Calculated properties

bixbyite indium sesquioxide (Ia-3), V_O–Mg_In pair by PBE0 -> binding energy (positive if they attract) (Mg_In(0) + v_O(+2) → Mg_In–v_O(+2)) 0.50 eV, binding energy (positive if they attract) (Mg_In(-1) + v_O(+2) → Mg_In–v_O(+1)) 1.09 eV
β-gallia, Sn_Ga–Si_Ga pair by PBE0 -> binding energy (positive if they attract) (Si_Ga(+1) + Sn_Ga(+1) → Si_Ga–Sn_Ga(+2)) -0.30 eV
2H-aluminium nitride, Si_Al–B_Al pair by HSE06 -> binding energy (positive if they attract) (Fermi level at the valence band's top) -0.38 eV, binding energy (positive if they attract) (Fermi level at mid-gap) 0.00 eV, binding energy (positive if they attract) (Fermi level at the conduction band's bottom) 0.97 eV, binding energy (positive if they attract) (between neutral defects) 0.64 eV
zinc blende Si0.5Ge0.5 (F-43m), O_i–C_Si pair, long-range-ordered alloy by r²SCAN (remark: C_Si–O_i(0) can rearrange into a lower defect; C_Si(0) can rearrange into a lower defect) -> binding energy (positive if they attract) (C_Si(0) + O_i(0) → C_Si–O_i(0)) 0.46 eV
alpha-aluminium oxide, V_O–V_O pair by HSE06 (remark: v_O–v_O(-4) may not be converged; the host may rearrange around v_O–v_O(-4)) -> binding energy (positive if they attract) (Fermi level at the conduction band's bottom) 1.12 eV
monoclinic InGaZnO4 (indium gallium zinc oxide) (P2/m), V_Ga–Zn_Ga pair, long-range-ordered alloy by PBE0 (remark: Zn_Ga–v_Ga(-4) may not be converged; v_Ga can rearrange into a lower defect) -> binding energy (positive if they attract) (Zn_Ga(-1) + v_Ga(-3) → Zn_Ga–v_Ga(-4)) -1.21 eV
monoclinic hafnium dioxide, H_i–Ca_Hf pair by HSE06 -> binding energy (positive if they attract) (Ca_Hf(-2) + H_i(+1) → Ca_Hf–H_i(-1)) 0.88 eV, binding energy (positive if they attract) (Ca_Hf(-2) + H_i(-1) → Ca_Hf–H_i(-3)) -0.20 eV
wurtzite gallium(III) nitride (P63mc), Ca_Ga–C_Ga pair by r²SCAN -> binding energy (positive if they attract) (C_Ga(+1) + Ca_Ga(0) → C_Ga–Ca_Ga(+1)) 1.72 eV, binding energy (positive if they attract) (C_Ga(+1) + Ca_Ga(-1) → C_Ga–Ca_Ga(0)) 1.57 eV